Simulation summary

DFT-PBEsol gives cubic FeGeMnRh in F$\bar{4}$3m (biaxially strained by -1.6% in the (111) plane) a mean density of states in a window of roughly ±0.2 eV centred on E$_{F}$ of 0.622 states/eV per atom, an average v$_{F}$ of 1.801 10⁵ m/s, a spin polarisation in the vicinity of the Fermi level of 90.05 %, a largest on-site spin moment of 2.951 μB, an E$_{MCA}$ (positive: easy axis, negative: easy plane) of -0.020 meV atom⁻¹ and a magnetocrystalline anisotropy constant K (K > 0 for an easy axis) of -0.262 MJ/m³.
SevenNet-0 (machine-learned potential) gives YScAu2Cd2 in P4/mmm (-1.5% biaxial strain in the (110) plane) an average volume per atom of 21.3 Å^3/atom.
r2SCAN+D3(BJ) predicts that monoclinic S$_{2}$Se$_{6}$TiZr$_{3}$ in C2/m has a formation energy from the elements of -1.57 eV atom⁻¹.
DFT-r2SCAN gives tetragonal Cu$_{2}$Rb$_{2}$S$_{4}$Ti in P4$_{2}$/mcm (+1% (001) biaxial strain, out-of-plane dimension fixed) an average nearest-neighbor distance of 2.567 Å, a minimum first-shell distance around Ti of 2.278 Å and a longest Ti–neighbour distance in the first coordination sphere of 2.278 Å.
vdW-DF-C09 predicts that tetragonal Al$_{9}$Mo$_{4}$NiRu$_{2}$ in P4mm (fixed Ti$_{4}$Ru$_{2}$NiAl$_{9}$ cell) has a mean density of states in a window of roughly ±0.4 eV centred on E$_{F}$ of 0.911 states/eV per atom.
PET-OMat-S (machine-learned potential) gives tetragonal AgBrSrTe in P4/nmm a bulk modulus of 30 GPa.
DFT-HSE06 predicts that rhombohedral CSi$_{5}$ in R32 (biaxially strained by -0.5% in the (0001) plane) has a perpendicular strain ε$_{⊥}$ along the (0001) normal of 0.121 %.
MACE-MPA-0 (machine-learned potential) predicts that rhombohedral Rb2KAu3Sb2 in R-3m, No. 166 has a minimum optical phonon frequency ω$_{min}$ at the Γ point (imaginary modes negative) of 18.19 1/cm.